{"formula": "tetragonal ordered Ta0.5Nb0.5C", "sg": "P4/mmm, No. 123", "case": "(110) surface, 6.7 Å thick film", "xc": "r2SCAN", "remark": "doubtful: it includes the strain energy of another functional's geometry", "surface energy γ [J/m^2]": 1.54}
{"formula": "hexagonal RuIr", "sg": "P-6m2, No. 187", "case": "(11-20) surface, 5.4 Å thick film", "xc": "PBE", "WF [eV]": 4.79}
{"formula": "rhombohedral Al2CS", "sg": "R3m, No. 160", "case": "(11-20) surface, 3.4 Å thick film", "xc": "HSEsol", "calculated direct band gap [eV]": 2.625}
{"formula": "rock-salt YAs", "sg": "Fm-3m", "case": "(001) surface, 23.0 Å film", "xc": "r2SCAN", "density of states within about 0.2 eV of the Fermi energy [states/eV per atom]": 0.055}